DFT results

1. orthorhombic PtCo3Fe4 (Cmmm): r²SCAN magnetic moment per atom 2.29 μ_B/atom
2. wurtzite zinc monoxide (P63mc), -1% uniaxial strain along [11-20]: GGA-PBEsol calculated lowest direct bandgap 0.623 eV [measured: unstrained ZnO (P63mc): band gap 3.2 eV (300 K)]
3. tetragonal silver aluminum ditelluride (I-42d), -1.5% uniaxial strain along [100]: DFT-LDA calculated E_gap 1.12 eV [measured: unstrained AgAlTe2 (chalcopyrite, I-42d): band gap 2.27 eV (300 K)]
4. hexagonal InScZrC (P-6m2): PET-OMat-S (machine-learned potential) (remark: without LO-TO splitting) highest Γ-point phonon frequency 494 cm-1
5. rhombohedral B5AsSb4 (R3m): GGA-PBEsol cell volume per atom 17.1 Å³ per atom
6. Na6Cl5Br (Cmmm): rev-vdW-DF2 enthalpy of formation -1.99 eV/atom
7. Co (Fm-3m): SevenNet-0 (machine-learned potential) bulk modulus 123 GPa [measured: bulk modulus 187 GPa (fcc)]
8. Mg2SnSiN4 (C2), +3.6% biaxial strain in the (001) plane: SevenNet-l3i5 (machine-learned potential) strain energy 24.65 meV atom⁻¹, average in-plane stress (tensile positive) 8.513 GPa
9. trigonal In2TlP3 (P3m1), +1.5% uniaxial strain along [1-100]: GGA-PBEsol average lateral strain -0.430 %
10. trigonal SnSbBr (P3m1), on the lattice of SnAsBr: r²SCAN density of states within about 0.2 eV of the Fermi energy 0.434 states/eV per atom, mean magnitude of the group velocity on the Fermi surface 6.099 10⁵ m/s
11. KNaNiF5 (C2/m): PBE+U largest local magnetic moment (spin contribution) 2.300 μ_B
12. Na2ClF (P4/mmm): DFT-LDA stiffness matrix element C33 88.13 GPa, stiffness matrix element C44 14.83 GPa, VRH Poisson's ratio 0.257, vL (polycrystal) 5.254 km s⁻¹, transverse elastic wave velocity in the polycrystal 3.003 km s⁻¹, Debye characteristic temperature from elastic data 387.9 K
13. trigonal NiAgCo (P3m1), -0.75% uniaxial strain along [0001]: GGA-PBEsol (remark: doubtful) cell volume per atom 12.6 Å³ per atom
14. GeBi2Te4, atomically thin sheet, +1.6% biaxial strain in its plane: r²SCAN (remark: without LO-TO splitting) highest Γ-point phonon frequency 171 cm-1
15. Cr3RuCN3 (P3m1): SevenNet-l3i5 (machine-learned potential) cell volume per atom 9.0 Å³ per atom
16. ZrSnS2Se2 (C2), +1.5% uniaxial strain along [010]: GGA-PBE strain energy 0.254 meV atom⁻¹, uniaxial stress (+ tensile, − compressive) 0.140 GPa